r2SCAN+rVV10 run on a bilayer of GaSe-type In2SSe (S-In-In-Se from the bottom) on InSe midway between AbbA BccB and AbbA CaaC stacking, sites lettered from the bottom, anions in capitals, strained to a common lattice (remark: not checked against measurements) finished: energy difference ΔE from the AbbA BccB stacking order = 20.34 meV per unit cell, vdW gap d_vdW (atomic plane to atomic plane) = 3.199 Å, potential step (top vacuum minus bottom vacuum) = 143.1 mV
LDA run on parallel bilayer of GaSe-type AlTe on InSe midway between AbbA BccB and AbbA CaaC stacking, sites lettered from the bottom, anions in capitals, strained to a common lattice (remark: not checked against measurements) finished: energy difference ΔE from the AbbA BccB stacking order = 21.10 meV per unit cell, vdW gap d_vdW (atomic plane to atomic plane) = 3.248 Å, potential step (top vacuum minus bottom vacuum) = 162.9 mV
HSE06-D3(BJ) on r2SCAN+rVV10 geometries run on parallel-aligned InSe homobilayer halfway along the AbbA BccB to AbbA CaaC switching pathway, at -2% biaxial strain, sites lettered from the bottom, anions in capitals (remark: not checked against measurements; sensitive to the layer spacing, which this method didn't relax) finished: energy difference ΔE from the AbbA BccB stacking order = 25.55 meV per unit cell
r2SCAN+rVV10 run on a parallel bilayer of GaSe with its upper layer shifted 1/6 of the cell's long diagonal from AbbA AbbA stacking, sites lettered from the bottom, anions in capitals, AbbA BccB is at 1/3 (remark: not checked against measurements) finished: energy difference ΔE from the AbbA BccB stacking order = 41.62 meV per unit cell, vdW gap d_vdW (atomic plane to atomic plane) = 3.684 Å, potential step (top vacuum minus bottom vacuum) = -2.6 mV
HSE06-D3(BJ) on r2SCAN+rVV10 geometries run on a parallel bilayer of GaS in AbbA AbbA stacking, sites lettered from the bottom, anions in capitals (remark: not checked against measurements; sensitive to the layer spacing, which this method didn't relax) finished: energy difference ΔE from the AbbA BccB stacking order = 91.06 meV per unit cell